DFT results

At the HSE06 on r2SCAN geometries level, an O atom (bonded to 2 In and 1 Zn; 3.20 Å from the defect) at interstitial H (charge -1; as a hydroxyl; nearest metals Ga at 2.3 Å, Zn at 2.4 Å, In at 2.6 Å, Zn at 2.9 Å and In at 3.0 Å) in amorphous InGaZnO4 with a low mass density of 4.75 g cm⁻³ (remark: such values missed their lab check; a learned potential made the glass; metals trap two of the electrons, and in HSE06 such forms are almost never as stable as charge +1) shows a ¹⁷O quadrupole coupling C_Q (eQV_zz/h) of 5.59 MHz.